Relaxed structures from a DFT study of these cases:
- an O vacancy with 2 Al in place of 2 Hf beside it near the interface of amorphous HfO2 on amorphous In2O3
- an O vacancy near the interface of amorphous HfO2 on amorphous In2O3

They can include metastable forms and reference structures, such as a clean host or a free molecule. Learned potentials proposed many of the starting structures, and made any amorphous part.

A periodic cell (Al2Hf38In52O157, charge +1, net moment 1 μB), relaxed in r2SCAN:
249
Lattice="11 0 0 0 11 0 0 0 26.2338" pbc="T T T"
O 10.854 9.504 0.005
O 9.511 7.142 0.248
Hf 7.698 8.146 0.22
O 5.805 9.443 0.269
O 10.992 4.594 0.425
Hf 5.655 5.446 0.354
O 3.946 6.408 0.507
In 9.805 0.248 0.629
O 1.04 0.844 0.567
In 1.829 5.698 0.554
O 7.71 0.904 0.739
O 2.718 3.685 0.983
O 2.762 9.698 1.089
In 5.723 0.326 1.403
In 0.759 2.92 1.416
In 4.238 8.273 1.369
O 3.782 1.278 1.588
O 6.596 7.104 1.638
O 8.672 9.356 1.644
O 9.899 1.997 1.894
In 10.753 8.322 1.887
In 7.921 2.865 2.068
O 5.617 4.574 2.132
O 1.569 7.254 2.061
In 2.125 0.155 2.449
O 6.107 1.99 2.661
In 4.205 3.054 2.707
O 1.031 4.756 2.905
O 8.251 4.68 3.145
O 0.221 10.165 3.064
O 5.665 10.144 3.225
O 1.374 1.953 3.282
O 4.304 7.475 3.347
In 7.537 9.162 3.336
In 6.477 5.955 3.482
In 10.175 5.333 3.632
O 10.043 7.448 3.722
In 2.394 6.418 3.779
In 10.306 1.421 3.923
O 8.274 1.964 4.093
O 3.529 4.511 4.167
O 7.192 7.581 4.535
O 2.717 10.534 4.475
In 6.37 0.914 4.572
O 4.343 1.995 4.648
In 1.612 3.584 4.661
O 10.46 3.417 4.791
In 4.289 9.028 4.812
O 7.977 10.411 4.911
In 0.844 9.559 5.024
O 2.29 8.014 5.268
In 8.288 3.61 5.44
O 6.415 5.023 5.43
O 1.324 5.559 5.575
O 10.792 0.458 5.688
O 9.261 5.485 5.708
In 8.988 7.513 5.668
In 4.812 3.695 5.821
In 3.243 0.837 6.12
O 5.156 10.685 6.106
O 6.694 2.417 6.183
O 1.873 2.532 6.444
O 10.42 8.865 6.463
O 4.696 7.897 6.572
In 9.086 10.558 6.633
In 10.821 4.838 6.99
In 2.668 6.683 6.985
In 6.032 6.308 7.167
O 4.205 5.154 7.257
O 7.628 7.824 7.281
O 9.675 3.032 7.444
O 4.248 2.298 7.482
In 0.387 1.555 7.556
O 1.94 10.848 7.58
In 6.061 1.337 7.825
In 5.83 9.296 7.833
O 7.492 10.785 7.956
O 1.597 4.946 8.161
O 10.27 6.456 8.212
O 10.229 0.029 8.412
In 2.992 3.54 8.559
O 7.331 5.127 8.647
O 1.836 7.63 8.622
In 0.483 9.191 8.581
O 4.776 10.874 8.912
In 8.497 7.012 9.039
O 5.702 7.528 9.048
In 8.701 3.398 9.333
O 1.532 2.112 9.399
In 2.737 0.268 9.553
O 6.673 2.354 9.578
In 0.761 6.026 9.736
O 9.665 8.762 9.697
O 10.387 4.371 9.999
In 8.791 10.748 9.983
O 4.063 4.255 10.184
In 6.041 4.507 10.199
O 1.47 9.88 10.415
O 6.872 9.928 10.43
In 5.746 0.664 10.749
O 9.364 1.768 10.675
In 6.113 8.032 10.947
O 3.796 1.138 11.137
In 0.361 2.903 11.134
O 8.048 7.07 11.135
O 7.729 4.138 11.359
O 1.581 4.716 11.475
O 0.516 7.173 11.472
In 9.719 8.263 11.818
O 5.645 5.932 11.914
In 3.517 5.039 12.073
In 2.002 8.726 12.099
O 9.031 10.255 12.092
O 3.494 7.296 12.294
In 8.233 2.433 12.431
O 6.709 0.966 12.538
O 1.033 1.775 12.866
O 10.156 3.809 12.886
In 7.841 5.623 12.857
O 5.786 8.652 12.882
In 0.265 5.608 12.982
In 3.26 1.395 13.1
O 4.223 3.303 13.234
Al 5.063 7.043 13.336
O 2.684 10.326 13.266
O 0.18 8.992 13.36
O 9.515 6.824 13.479
In 10.467 10.965 13.47
In 7.1 10.149 13.592
O 9.322 1.685 14.058
O 7.179 3.639 14.162
O 4.065 5.789 14.241
O 6.555 6.405 14.331
O 1.37 4.369 14.384
Hf 0.143 2.783 14.592
O 8.981 9.653 14.682
Hf 5.221 4.124 14.82
O 0.905 6.741 14.822
O 3.995 0.757 15.116
O 0.534 0.58 15.2
Hf 10.367 8.145 15.156
O 6.98 0.597 15.256
In 2.353 10.48 15.294
O 6.71 8.859 15.513
Hf 7.999 2.352 15.655
O 9.674 3.808 15.676
Hf 2.498 5.665 15.661
O 1.255 8.724 15.806
O 3.495 3.845 15.969
O 9.059 6.702 16.177
Hf 7.031 7.086 16.291
O 5.894 2.682 16.353
Al 5.104 1.019 16.496
O 5.738 5.409 16.506
O 3.311 7.335 16.541
Hf 8.032 10.239 16.526
O 9.185 1.006 16.631
O 0.869 2.51 16.601
O 10.088 9.519 16.941
Hf 9.319 4.906 17.294
Hf 0.098 0.782 17.365
O 1.688 5.115 17.412
O 6.059 10.806 17.44
O 8.018 3.388 17.511
O 1.781 10.42 17.535
O 3.779 1.325 17.733
Hf 2.531 3.157 17.676
Hf 2.131 8.293 17.717
O 7.737 8.485 17.778
Hf 6.202 4.166 17.975
O 0.351 7.413 18.149
O 7.538 5.794 18.207
O 4.325 3.749 18.555
O 10.508 4.469 18.792
Hf 9.729 8.681 18.798
O 8.373 10.513 18.769
O 1.472 1.646 18.92
O 10.081 1.558 19.056
Hf 6.471 9.786 19.103
Hf 2.987 0.258 19.345
O 2.88 6.639 19.333
O 3.134 9.184 19.266
Hf 1.048 5.812 19.433
O 5.758 7.942 19.378
O 2.068 3.931 19.666
O 9.011 7.216 19.921
O 4.944 10.798 19.977
Hf 0.188 2.93 20.133
O 6.141 4.509 20.091
Hf 7.093 6.462 20.209
O 10.461 9.915 20.172
Hf 8.888 0.659 20.427
Hf 4.085 3.687 20.542
Hf 3.963 7.731 20.513
O 7.167 1.842 20.601
O 0.485 7.425 20.706
O 3.628 1.756 20.789
O 7.18 10.273 21.046
O 0.209 4.912 21.208
O 1.879 10.803 21.203
O 9.531 2.53 21.342
O 8.388 5.186 21.286
O 5.409 6.684 21.465
Hf 5.636 0.815 21.609
Hf 0.806 9.147 21.719
Hf 7.424 3.542 21.83
O 3.178 4.798 21.932
Hf 9.854 6.561 21.866
O 1.038 2.486 21.99
O 7.748 7.629 22.001
O 2.744 8.122 22.038
O 5.35 2.886 22.165
O 9.322 0.144 22.354
O 9.976 8.557 22.631
O 4.222 10.957 22.739
Hf 2.428 1.082 22.811
Hf 8.027 9.584 22.881
Hf 1.289 4.453 23.028
O 6.417 4.837 23.178
O 0.633 6.469 23.22
Hf 10.193 1.815 23.293
Hf 6.419 6.852 23.37
O 6.76 0.369 23.498
O 8.175 2.815 23.521
Hf 4.403 4.442 23.618
O 6.124 8.886 23.616
O 0.778 0.628 23.838
O 2.958 2.864 23.777
O 1.12 9.065 23.812
O 9.202 6.301 23.897
O 4.5 6.489 23.91
O 10.732 3.681 24.019
Hf 2.578 7.338 23.996
O 2.485 5.244 24.504
Hf 4.991 10.32 24.543
Hf 10.453 7.895 24.686
O 8.557 9.028 24.794
O 3.112 0.47 24.861
O 3.49 8.94 24.908
O 9.323 1.149 25.022
Hf 7.404 1.819 25.117
In 9.4 4.803 25.364
O 6.855 6.593 25.382
O 4.994 3.886 25.482
Hf 1.747 10.132 25.548
O 5.475 1.125 25.591
O 1.264 7.385 25.612
In 3.545 2.263 25.869
O 7.8 3.666 26.217

A periodic cell (Al2Hf38In52O157, charge +1, net moment 1 μB), relaxed in r2SCAN:
249
Lattice="11 0 0 0 11 0 0 0 26.2338" pbc="T T T"
O 10.86 9.508 0.031
Hf 7.694 8.195 0.184
Hf 5.617 5.469 0.341
O 9.498 7.184 0.281
O 5.833 9.508 0.254
O 10.993 4.583 0.452
In 1.861 5.663 0.463
In 9.777 0.243 0.588
O 1.058 0.798 0.583
O 3.927 6.446 0.591
O 7.706 0.933 0.717
O 2.705 3.671 0.986
O 2.742 9.563 1.202
In 0.754 2.84 1.3
In 5.745 0.362 1.396
In 4.414 8.307 1.454
O 3.783 1.261 1.589
O 6.522 7.243 1.682
O 8.646 9.401 1.653
O 9.896 1.98 1.869
In 10.647 8.371 1.906
In 7.931 2.906 2.049
O 5.613 4.605 2.124
O 1.454 7.159 2.103
In 2.144 0.153 2.471
O 6.121 2.018 2.659
In 4.202 3.064 2.689
O 1.084 5.034 2.886
O 8.276 4.782 2.983
O 0.241 10.165 3.085
O 1.391 2.034 3.226
O 5.638 10.134 3.195
In 7.5 9.149 3.337
O 4.296 7.519 3.442
In 6.523 5.956 3.467
In 10.149 5.377 3.613
O 9.992 7.487 3.735
In 10.309 1.452 3.893
In 2.477 6.464 3.875
O 8.287 2.058 4.1
O 3.529 4.521 4.16
O 2.713 10.56 4.491
In 6.368 0.944 4.564
O 4.333 2.02 4.619
O 7.17 7.584 4.569
O 10.507 3.477 4.657
In 1.628 3.625 4.659
In 4.319 9.074 4.918
O 7.979 10.462 4.863
In 0.85 9.6 5.064
O 2.304 8.056 5.337
O 6.458 4.995 5.405
In 8.323 3.587 5.553
O 1.34 5.582 5.594
O 10.766 0.484 5.662
O 9.287 5.477 5.703
In 8.978 7.508 5.69
In 4.843 3.687 5.804
In 3.243 0.862 6.122
O 5.162 10.751 6.096
O 6.705 2.387 6.211
O 1.85 2.555 6.44
O 10.4 8.877 6.464
In 9.051 10.572 6.612
O 4.709 7.951 6.701
In 10.843 4.865 7.025
In 2.696 6.725 7.043
In 6.048 6.281 7.146
O 4.22 5.163 7.211
O 7.632 7.796 7.295
O 4.254 2.305 7.446
O 9.688 3.02 7.358
In 0.396 1.517 7.55
O 1.918 10.847 7.557
In 6.022 1.27 7.818
O 7.475 10.735 7.976
O 1.657 4.998 8.136
In 5.886 9.203 8.097
O 10.232 6.438 8.274
O 10.18 0.023 8.389
In 3.002 3.542 8.52
O 7.392 4.971 8.555
In 0.395 9.176 8.571
O 1.802 7.665 8.652
O 4.699 10.866 8.918
In 8.404 6.933 9.071
O 5.827 7.299 9.103
In 8.777 3.287 9.327
O 1.599 2.078 9.382
In 2.704 0.248 9.582
O 6.667 2.18 9.614
In 0.777 5.987 9.735
O 9.588 8.758 9.705
O 10.553 4.188 9.846
In 8.676 10.673 9.989
In 6.108 4.34 10.127
O 4.115 4.039 10.173
O 6.706 9.686 10.302
O 1.358 9.926 10.402
O 9.348 1.615 10.659
In 5.679 0.478 10.786
In 0.506 2.865 11.143
O 8.015 6.998 11.146
In 5.95 7.755 11.097
O 7.883 4.044 11.242
O 3.732 0.747 11.4
O 1.716 4.762 11.417
O 0.443 7.128 11.421
O 5.77 5.694 11.778
O 3.593 7.39 11.807
In 9.627 8.21 11.796
In 1.867 8.661 11.946
In 3.687 5.176 11.958
O 8.753 10.121 12.219
In 8.174 2.326 12.357
O 6.616 0.896 12.551
O 1.316 1.833 12.837
O 10.291 3.711 12.783
In 7.817 5.531 12.803
In 0.341 5.503 12.936
O 5.73 8.616 12.977
In 3.426 1.801 13.152
O 4.401 3.594 13.235
O 0.138 9.046 13.185
O 9.529 6.736 13.41
Al 4.209 7.851 13.475
In 10.226 10.853 13.63
O 3.028 9.146 13.699
In 7.008 10.106 13.705
O 9.314 1.685 13.976
O 7.223 3.6 14.015
O 4.059 6.184 14.183
O 1.501 4.253 14.354
Hf 0.238 2.75 14.542
O 1 6.695 14.538
O 6.841 6.1 14.566
Hf 5.397 4.495 14.805
O 9.105 9.564 14.916
O 3.986 0.765 14.952
Hf 10.459 7.926 14.974
O 0.585 0.618 15.06
In 2.329 10.451 15.161
O 6.978 0.636 15.294
Hf 8.019 2.443 15.585
O 9.733 3.832 15.605
Hf 2.481 5.737 15.595
O 6.756 8.878 15.551
O 0.976 8.917 15.789
O 3.607 4.042 15.924
O 5.931 2.818 16.244
O 9.211 6.731 16.216
Hf 7.133 7.109 16.326
Al 5.156 1.087 16.373
O 9.236 1.121 16.543
O 0.969 2.539 16.528
O 3.159 7.461 16.51
Hf 8.126 10.345 16.62
O 5.673 5.604 16.655
Hf 9.408 4.913 17.258
Hf 0.124 0.827 17.378
O 8.038 3.455 17.439
O 1.687 5.186 17.377
O 10.229 9.948 17.374
O 1.955 10.61 17.4
O 5.998 10.808 17.402
Hf 1.934 8.509 17.524
O 3.848 1.419 17.632
Hf 2.6 3.229 17.58
O 7.915 8.571 17.814
Hf 6.23 4.243 17.965
O 7.634 5.83 18.209
O 0.343 7.441 18.158
O 4.369 3.783 18.527
O 10.557 4.488 18.79
O 8.222 10.739 18.782
O 1.502 1.675 18.898
Hf 9.813 8.712 18.899
O 10.105 1.591 19.055
Hf 6.447 9.828 19.073
Hf 3.007 0.292 19.23
O 2.932 9.169 19.227
O 5.785 7.942 19.294
Hf 1.13 5.861 19.411
O 2.09 3.936 19.618
O 3.031 6.431 19.575
O 9.003 7.25 19.989
O 4.873 10.693 20.002
Hf 0.221 2.966 20.102
O 6.147 4.58 20.088
Hf 7.101 6.516 20.213
O 10.365 9.99 20.311
Hf 8.878 0.718 20.432
Hf 4.074 3.761 20.497
Hf 3.971 7.829 20.463
O 7.139 1.894 20.622
O 3.72 1.794 20.681
O 0.471 7.524 20.667
O 7.136 10.3 21.062
O 0.249 4.98 21.19
O 1.892 10.86 21.181
O 9.548 2.577 21.329
O 8.39 5.227 21.322
O 5.425 6.806 21.483
Hf 5.597 0.85 21.565
Hf 0.829 9.208 21.736
Hf 7.407 3.589 21.833
Hf 9.864 6.609 21.861
O 1.066 2.545 21.981
O 3.163 4.781 21.978
O 7.767 7.669 22.045
O 2.767 8.171 22.041
O 5.327 2.941 22.173
O 9.253 0.22 22.396
O 9.995 8.601 22.67
O 4.212 0.022 22.753
Hf 2.397 1.102 22.809
Hf 8.02 9.629 22.875
Hf 1.289 4.497 23.009
O 6.415 4.875 23.196
O 0.659 6.522 23.214
Hf 10.189 1.863 23.27
Hf 6.4 6.891 23.365
O 6.739 0.409 23.516
O 8.176 2.867 23.52
Hf 4.409 4.432 23.605
O 6.14 8.917 23.665
O 0.748 0.653 23.786
O 2.971 2.851 23.818
O 1.15 9.093 23.836
O 9.237 6.338 23.933
O 4.495 6.487 23.936
O 10.74 3.72 24.024
Hf 2.598 7.364 23.971
O 2.466 5.262 24.528
Hf 4.992 10.367 24.534
Hf 10.463 7.926 24.689
O 8.58 9.092 24.816
O 3.08 0.433 24.906
O 3.526 8.933 24.928
O 9.336 1.22 25.029
Hf 7.401 1.844 25.088
In 9.397 4.806 25.361
O 6.843 6.626 25.414
O 4.968 3.917 25.503
O 5.459 1.172 25.593
O 1.293 7.431 25.639
Hf 1.8 10.042 25.62
In 3.547 2.252 25.858
O 7.791 3.69 26.206

A periodic cell (Al2Hf38In52O157, charge +1, net moment 1 μB), relaxed in r2SCAN:
249
Lattice="11 0 0 0 11 0 0 0 26.2338" pbc="T T T"
O 7.767 3.747 0.005
O 10.844 9.518 0.014
O 9.507 7.159 0.247
Hf 7.698 8.175 0.205
Hf 5.704 5.415 0.347
O 5.824 9.465 0.271
O 0.028 4.607 0.414
In 1.864 5.718 0.478
O 3.991 6.39 0.506
In 9.808 0.282 0.61
O 1.041 0.82 0.609
O 7.694 0.949 0.735
O 2.729 3.693 1
O 2.796 9.642 1.142
In 5.717 0.331 1.408
In 0.767 2.939 1.447
In 4.322 8.246 1.384
O 3.766 1.264 1.599
O 6.593 7.128 1.643
O 8.66 9.376 1.641
O 9.9 2.019 1.897
In 10.727 8.303 1.885
O 1.522 7.193 2.046
In 7.907 2.86 2.07
O 5.612 4.562 2.135
In 2.125 0.134 2.471
O 6.09 1.988 2.676
In 4.187 3.044 2.709
O 0.995 4.703 2.937
O 0.223 10.126 3.068
O 8.226 4.662 3.182
O 5.646 10.115 3.219
O 1.363 1.928 3.311
In 7.523 9.132 3.321
O 4.309 7.423 3.366
In 6.424 5.955 3.486
In 10.159 5.322 3.66
O 9.992 7.437 3.723
In 2.373 6.38 3.756
In 10.295 1.407 3.924
O 8.262 1.925 4.08
O 3.503 4.484 4.177
O 7.14 7.574 4.542
O 2.71 10.494 4.492
In 6.348 0.88 4.565
O 4.316 1.956 4.643
In 1.587 3.559 4.69
O 10.428 3.391 4.834
In 4.283 8.987 4.831
O 7.949 10.377 4.91
In 0.824 9.522 5.023
O 2.269 7.975 5.248
In 8.245 3.596 5.405
O 6.377 4.995 5.422
O 1.265 5.545 5.566
O 10.78 0.419 5.678
O 9.221 5.467 5.721
In 8.939 7.494 5.665
In 4.797 3.65 5.809
In 3.229 0.795 6.127
O 5.148 10.649 6.128
O 6.688 2.377 6.174
O 1.865 2.507 6.474
O 10.388 8.829 6.469
O 4.647 7.863 6.61
In 9.057 10.54 6.617
In 10.767 4.798 6.995
In 2.621 6.663 6.971
O 4.161 5.111 7.247
In 5.99 6.252 7.167
O 7.582 7.789 7.268
O 4.249 2.257 7.458
O 9.684 2.961 7.465
In 0.374 1.502 7.557
O 1.909 10.812 7.587
In 6.039 1.276 7.802
In 5.807 9.225 7.902
O 7.458 10.718 7.97
O 1.579 4.933 8.122
O 10.172 6.373 8.278
O 10.172 0 8.398
In 2.978 3.52 8.498
O 7.326 5.007 8.584
O 1.759 7.617 8.605
In 0.401 9.172 8.552
O 4.712 10.847 8.912
In 8.367 6.952 9.042
O 5.737 7.423 9.057
O 1.591 2.052 9.409
In 8.78 3.272 9.376
In 2.711 0.222 9.577
O 6.675 2.184 9.598
In 0.728 5.972 9.705
O 9.567 8.767 9.709
In 8.648 10.682 9.948
O 10.512 4.194 9.977
In 6.069 4.306 10.116
O 4.083 3.96 10.193
O 6.757 9.748 10.404
O 1.35 9.906 10.393
In 5.686 0.503 10.749
O 9.299 1.566 10.716
In 5.916 7.819 11.044
O 7.961 7.015 11.125
In 0.574 2.862 11.166
O 7.828 4.018 11.278
O 3.739 0.699 11.393
O 1.711 4.774 11.418
O 0.369 7.106 11.407
O 5.723 5.742 11.709
O 3.489 7.368 11.833
In 9.55 8.233 11.773
In 3.672 5.182 11.928
In 1.784 8.647 11.951
In 8.163 2.311 12.405
O 8.623 10.089 12.411
O 6.479 1 12.588
O 10.327 3.668 12.812
In 7.719 5.543 12.761
O 1.47 1.946 12.899
In 0.326 5.506 12.902
O 5.632 8.626 12.941
In 3.585 1.803 13.115
O 0.031 9.016 13.15
O 4.437 3.653 13.232
O 9.473 6.677 13.373
Al 4.137 7.847 13.463
O 2.961 9.151 13.708
In 6.822 10.165 13.666
In 10.136 10.782 13.76
O 9.323 1.677 14.023
O 7.249 3.606 14.078
O 4.042 6.222 14.24
O 1.431 4.381 14.411
Hf 0.28 2.742 14.518
O 6.788 6.13 14.54
O 0.999 6.785 14.55
Hf 5.394 4.512 14.832
O 4.094 0.778 14.933
Hf 10.303 7.787 14.911
O 0.59 0.594 15.042
O 9.188 9.484 15.143
In 2.402 10.52 15.134
O 6.957 0.646 15.317
O 6.701 8.905 15.509
Hf 8.065 2.45 15.628
Hf 2.473 5.78 15.627
O 9.762 3.777 15.674
O 0.874 8.914 15.684
O 3.613 4.066 15.913
O 9.128 6.633 16.151
O 5.962 2.841 16.273
Hf 7.091 7.118 16.321
Al 5.204 1.111 16.392
O 1.058 2.518 16.484
O 2.954 7.577 16.527
O 9.26 1.003 16.573
Hf 8.026 10.339 16.612
O 5.672 5.619 16.674
Hf 9.406 4.9 17.307
O 2.13 10.662 17.252
Hf 0.19 0.856 17.374
O 1.724 5.16 17.397
O 8.063 3.415 17.497
O 6.048 10.833 17.477
Hf 2.64 3.247 17.585
Hf 1.725 8.623 17.571
O 10.757 9.85 17.562
O 3.927 1.454 17.654
O 7.976 8.539 17.72
Hf 6.252 4.245 17.983
O 0.233 7.32 18.108
O 7.642 5.814 18.224
O 4.379 3.855 18.523
O 10.587 4.449 18.792
O 8.37 10.582 18.769
O 1.54 1.65 18.884
Hf 9.809 8.715 18.97
O 10.142 1.577 19.054
Hf 6.499 9.768 19.111
Hf 3.052 0.299 19.209
O 5.805 7.908 19.18
O 2.696 9.224 19.272
Hf 1.15 5.866 19.4
O 2.119 3.915 19.622
O 3.012 6.522 19.566
O 8.928 7.298 20.009
Hf 0.246 2.96 20.122
O 6.145 4.56 20.11
O 4.835 10.451 20.069
Hf 7.07 6.499 20.258
Hf 8.915 0.703 20.445
Hf 3.966 7.952 20.411
O 10.344 10.015 20.384
Hf 4.105 3.733 20.499
O 3.848 1.742 20.567
O 7.144 1.858 20.596
O 0.403 7.562 20.594
O 7.176 10.29 21.038
O 0.265 4.984 21.173
O 1.879 10.916 21.222
O 9.554 2.567 21.328
O 8.412 5.205 21.286
O 5.399 6.921 21.435
Hf 5.608 0.807 21.577
Hf 0.847 9.226 21.717
Hf 7.41 3.571 21.816
Hf 9.859 6.608 21.862
O 1.084 2.55 21.992
O 3.176 4.747 21.956
O 2.763 8.2 21.997
O 7.761 7.638 22.076
O 5.332 2.899 22.18
O 9.231 0.243 22.422
O 9.991 8.608 22.659
O 4.194 0.048 22.764
Hf 2.361 1.1 22.876
Hf 8.032 9.624 22.894
Hf 1.293 4.506 23.007
O 6.38 4.918 23.086
O 0.692 6.555 23.144
Hf 10.16 1.889 23.308
Hf 6.346 6.926 23.372
O 6.721 0.433 23.497
O 8.143 2.891 23.53
Hf 4.399 4.434 23.602
O 6.126 8.954 23.631
O 2.96 2.866 23.831
O 1.152 9.142 23.799
O 0.712 0.696 23.861
O 9.293 6.339 23.917
O 4.456 6.498 23.869
Hf 2.582 7.384 23.937
O 10.718 3.756 23.995
O 2.461 5.279 24.511
Hf 4.973 10.374 24.541
Hf 10.462 7.954 24.672
O 8.564 9.084 24.809
O 3.066 0.453 24.908
O 3.521 8.944 24.905
O 9.296 1.25 25.05
Hf 7.366 1.877 25.113
In 9.413 4.853 25.392
O 6.85 6.621 25.365
O 5.023 3.884 25.465
O 5.449 1.15 25.612
O 1.291 7.466 25.59
Hf 1.777 10.068 25.624
In 3.528 2.267 25.882

A periodic cell (Al2Hf38In52O157, charge +2), relaxed in r2SCAN:
249
Lattice="11 0 0 0 11 0 0 0 26.2338" pbc="T T T"
O 10.862 9.516 0.013
O 9.507 7.163 0.246
Hf 7.698 8.195 0.19
O 5.84 9.493 0.242
Hf 5.65 5.455 0.34
O 0.023 4.607 0.416
In 1.87 5.709 0.474
O 3.959 6.444 0.542
In 9.812 0.27 0.601
O 1.063 0.82 0.589
O 7.712 0.944 0.73
O 2.721 3.693 0.99
O 2.79 9.614 1.155
In 5.734 0.351 1.391
In 0.768 2.916 1.414
In 4.394 8.29 1.442
O 3.776 1.268 1.581
O 8.669 9.381 1.639
O 6.551 7.201 1.664
O 9.909 2.006 1.887
In 10.706 8.327 1.89
In 7.921 2.872 2.058
O 5.608 4.589 2.122
O 1.464 7.138 2.086
In 2.144 0.134 2.47
O 6.104 1.999 2.669
In 4.198 3.052 2.694
O 0.98 4.73 2.93
O 0.239 10.136 3.074
O 8.223 4.684 3.156
O 5.642 10.104 3.181
O 1.374 1.944 3.289
In 7.522 9.129 3.317
O 4.308 7.443 3.413
In 6.431 5.967 3.484
In 10.14 5.348 3.649
O 9.966 7.454 3.718
In 2.408 6.402 3.798
In 10.299 1.402 3.912
O 8.273 1.957 4.08
O 3.5 4.493 4.158
O 2.719 10.504 4.495
In 6.353 0.892 4.563
O 4.317 1.978 4.627
O 7.134 7.583 4.559
In 1.602 3.561 4.681
O 10.449 3.406 4.795
In 4.309 9.009 4.885
O 7.966 10.4 4.885
In 0.838 9.545 5.042
O 2.284 7.995 5.287
In 8.25 3.606 5.418
O 6.39 4.999 5.417
O 1.294 5.548 5.564
O 10.778 0.432 5.677
O 9.238 5.472 5.714
In 8.937 7.503 5.674
In 4.808 3.656 5.804
In 3.244 0.809 6.127
O 5.163 10.688 6.108
O 6.698 2.381 6.18
O 1.868 2.518 6.467
O 10.392 8.834 6.467
In 9.055 10.543 6.615
O 4.671 7.901 6.677
In 10.794 4.814 6.986
In 2.652 6.684 6.997
O 4.169 5.123 7.228
In 6.007 6.252 7.167
O 7.6 7.781 7.291
O 9.716 2.982 7.45
O 4.258 2.27 7.452
In 0.383 1.499 7.557
O 1.911 10.824 7.583
In 6.04 1.271 7.807
In 5.857 9.2 8.025
O 7.47 10.724 7.974
O 1.592 4.943 8.129
O 10.188 6.359 8.29
O 10.175 10.997 8.399
In 2.99 3.525 8.499
O 7.359 4.967 8.581
O 1.769 7.629 8.619
In 0.396 9.173 8.563
O 4.695 10.853 8.908
In 8.376 6.929 9.066
O 5.786 7.322 9.088
O 1.588 2.067 9.411
In 8.777 3.277 9.353
In 2.7 0.23 9.584
O 6.67 2.16 9.619
In 0.761 5.988 9.718
O 9.582 8.735 9.703
O 10.502 4.23 9.985
In 8.668 10.661 9.972
In 6.085 4.299 10.128
O 4.093 3.989 10.18
O 6.719 9.679 10.316
O 1.347 9.91 10.41
O 9.344 1.596 10.687
In 5.671 0.451 10.757
In 5.927 7.755 11.074
In 0.547 2.862 11.162
O 7.996 6.994 11.156
O 7.858 4.015 11.266
O 3.724 0.671 11.416
O 1.713 4.773 11.429
O 0.424 7.13 11.419
O 5.749 5.686 11.762
O 3.557 7.378 11.82
In 9.608 8.21 11.788
In 3.683 5.158 11.946
In 1.849 8.663 11.961
O 8.728 10.118 12.232
In 8.14 2.284 12.36
O 6.55 0.9 12.552
O 10.326 3.713 12.804
In 7.786 5.522 12.785
O 1.389 1.911 12.899
In 0.33 5.534 12.911
O 5.697 8.602 12.958
In 3.501 1.728 13.166
O 4.388 3.573 13.244
O 0.115 9.024 13.216
O 9.518 6.713 13.419
Al 4.188 7.836 13.475
In 10.195 10.825 13.644
O 2.991 9.112 13.743
In 6.957 10.096 13.672
O 9.344 1.691 13.973
O 7.215 3.574 14.022
O 4.055 6.17 14.187
O 1.439 4.358 14.408
Hf 0.231 2.725 14.532
O 6.825 6.074 14.562
O 0.997 6.745 14.563
Hf 5.385 4.471 14.796
O 9.065 9.52 14.902
O 3.987 0.706 14.984
Hf 10.364 7.893 14.985
O 0.583 0.559 15.067
O 7.016 0.621 15.241
In 2.323 10.381 15.239
O 6.697 8.87 15.525
Hf 8.014 2.429 15.587
O 9.723 3.811 15.615
Hf 2.495 5.762 15.611
O 3.569 4.029 15.905
O 0.948 8.789 15.906
O 5.909 2.8 16.237
O 9.16 6.71 16.206
Hf 7.071 7.104 16.315
Al 5.122 1.093 16.398
O 0.969 2.513 16.499
O 3.18 7.537 16.472
O 9.231 1.096 16.552
Hf 8.087 10.333 16.582
O 5.62 5.593 16.652
Hf 9.373 4.902 17.254
O 10.251 9.894 17.256
Hf 0.13 0.825 17.376
O 8.012 3.44 17.439
O 1.67 5.203 17.36
O 6.055 10.861 17.393
O 1.912 10.532 17.46
O 3.815 1.419 17.633
Hf 2.566 3.254 17.6
Hf 2.025 8.418 17.707
O 7.872 8.556 17.764
Hf 6.207 4.232 17.966
O 7.596 5.827 18.192
O 0.298 7.455 18.191
O 4.342 3.779 18.533
O 10.536 4.486 18.776
O 8.31 10.643 18.772
O 1.508 1.725 18.873
Hf 9.752 8.735 18.872
O 10.118 1.579 19.054
Hf 6.455 9.854 19.081
Hf 3.02 0.336 19.271
O 2.876 6.691 19.322
O 5.782 7.988 19.323
O 3.091 9.254 19.264
Hf 1.048 5.876 19.431
O 2.085 4 19.622
O 4.945 10.855 19.945
O 9.006 7.257 19.963
Hf 0.218 2.974 20.115
O 6.141 4.566 20.07
Hf 7.1 6.511 20.204
O 10.385 9.983 20.278
Hf 8.889 0.719 20.439
Hf 4.077 3.743 20.517
Hf 3.963 7.802 20.473
O 7.161 1.9 20.607
O 3.65 1.812 20.745
O 0.475 7.507 20.712
O 7.159 10.313 21.044
O 0.218 4.975 21.197
O 1.877 10.868 21.165
O 9.549 2.579 21.326
O 8.384 5.233 21.297
O 5.412 6.76 21.447
Hf 5.626 0.87 21.595
Hf 0.813 9.22 21.739
Hf 7.419 3.593 21.831
O 3.171 4.832 21.935
Hf 9.849 6.616 21.875
O 1.063 2.558 21.974
O 7.751 7.673 22.015
O 2.759 8.171 22.019
O 5.338 2.942 22.16
O 9.27 0.218 22.384
O 4.215 0.007 22.727
O 9.98 8.611 22.659
Hf 2.411 1.115 22.798
Hf 8.02 9.632 22.877
Hf 1.287 4.5 23.017
O 6.412 4.881 23.177
O 0.643 6.522 23.227
Hf 10.188 1.871 23.285
Hf 6.409 6.894 23.365
O 6.743 0.418 23.5
O 8.167 2.866 23.518
Hf 4.404 4.461 23.604
O 6.132 8.925 23.627
O 0.752 0.671 23.779
O 2.961 2.884 23.788
O 1.145 9.111 23.817
O 9.211 6.349 23.909
O 4.497 6.513 23.9
O 10.729 3.738 24.014
Hf 2.596 7.382 23.967
O 2.481 5.281 24.511
Hf 4.991 10.367 24.527
Hf 10.463 7.942 24.683
O 8.569 9.088 24.804
O 3.085 0.463 24.872
O 3.522 8.956 24.901
O 9.328 1.219 25.028
Hf 7.4 1.862 25.106
In 9.404 4.849 25.377
O 6.847 6.63 25.392
O 4.98 3.915 25.479
O 5.464 1.168 25.589
O 1.3 7.458 25.619
Hf 1.796 10.076 25.61
In 3.533 2.267 25.859
O 7.792 3.715 26.221
